Compound  Symmetry  System  Theory  Density of states within about 0.2 eV of the Fermi level [states/eV per atom]
TiCoAs (010)  Pnma, orthorhombic  7.3 Å film  PBEsol  0.882
TaRu₅Si₄ (110)  P4/mmm, tetragonal  8.2 Å film  SOGGA  0.474